Computed values

With DFT-PBE, we obtain for the ordered Cd0.5Zn0.5S(11-20) surface (P3m1, no. 156) (8.0 Å film) a surface energy per unit area of 0.27 J/m2. With PET-MAD-S 1.6 (machine-learned potential), we obtain for the (11-20) surface of InAlNSb (R3m) (5.9 Å film) a surface energy per unit area of 0.48 J/m2.